Calculated properties

compound	space group	case	theory	result
Cd1 Ge1 In2 N4	P-42m	-	r2SCAN+rVV10	mass density 6.89 g cm⁻³; decomposition energy ΔEd (compound minus competing phases) 71 meV per atom; cohesive energy 3.82 eV/atom
Ca3 O12 V5	R-3c	-	r2SCAN+U	site magnetic moment (max.) 1.55 μB; Js 0.34 T; energy gain of the FM state over the most stable alternative spin configuration 10 meV per magnetic atom
Y9Hf10N20	P-1	-	DFT-r2SCAN	mass density 9.31 g cm⁻³; decomposition energy ΔEd (compound minus competing phases) 13 meV per atom; cohesive energy 7.00 eV/atom; N(EF) 0.18 per eV per atom
Al1 Ga1 Li2 O4	Imma	-	DFT-r2SCAN	ΔEf -2.56 eV/atom
Ba1 P4 Re10 Ta36	P4/mmm	-	r2SCAN+rVV10	shear modulus G 92 GPa; Young modulus 237 GPa
β-sodium aluminum dioxide	-	(110)-oriented surface	DFT-r2SCAN	E_surf 1.38 J/m2
Ca4GeTe2	I-42d	-	r2SCAN+rVV10	K0 40 GPa
Bi1 Ca2 Fe2 K1 La2 O12 Ti1	P-1	-	DFT-r2SCAN	weighted surface energy of the Wulff shape 0.39 J/m2; proportion of the equilibrium particle surface occupied by the dominant facet type 74 %; flatness of the equilibrium crystal habit 5.1; equilibrium crystal shape (ECS) elongation 1.11; sphericity Ψ of the equilibrium particle shape 0.58; energy of formation of a 5 nm nanocrystal -2.654 eV/atom
cubic SrTiO3	Pm-3m	(100) surface	DFT-r2SCAN	E_surf 1.34 J/m2
Ga1 Ni1 Y2	Amm2	-	DFT-PBEsol	mass density 5.99 g cm⁻³; decomposition energy ΔEd (compound minus competing phases) 50 meV per atom; N(EF) 0.87 per eV per atom
Sr3Po2Br2	R-3m	-	r2SCAN+rVV10	mass density 5.21 g cm⁻³; decomposition energy ΔEd (compound minus competing phases) 38 meV per atom; cohesive energy 3.96 eV/atom
Ba26LaO27	Fm-3m	-	DFT-r2SCAN	theoretical Eg 0.00 eV
O24 Si1 V5 Y6	I-4m2	-	r2SCAN+U	mass density 4.19 g cm⁻³; decomposition energy ΔEd (compound minus competing phases) 33 meV per atom
Ba4 Ca4 F19 H5 Sr4	P-42m	Na substituting for Ca	the study of a defect (r2SCAN, against HSE06's band edges)	dopant formation energy at mid-gap 1.43 eV
Bi2 S9 Y4	C2/m	-	HSE06+D3	magnetic moment 0.00 μB per atom
B72 Mg35 Pr1	P6/mmm	-	DFT-r2SCAN	cell volume per atom 9.7 Å³/atom
Cu5 Sb4 Te5	Imm2	-	DFT-r2SCAN	cell volume per atom 27.9 Å³/atom
Cr5 O28 Re2 Sc4	P1	-	DFT-HSE06	theoretical Eg 3.65 eV
Be1 Ga2 O8 Si2	I4_1/acd	-	DFT-r2SCAN	ΔEf -2.60 eV/atom
As6 Ge2 Pt9	Fm-3m	-	r2SCAN+rVV10	ΔEf -0.28 eV/atom
WC-type tungsten mononitride	-	(0001)-oriented surface	DFT-r2SCAN	E_surf 0.06 J/m2
As4 Be1 Ga2 Li2 Zn1	P-4m2	(114)-oriented surface	r2SCAN+rVV10	E_surf 0.75 J/m2
BaSrCuH5	Ama2	-	DFT-HSE06	theoretical Eg 2.64 eV
BaCa7W8O32	P-4	-	r2SCANh	ΔEf -2.84 eV/atom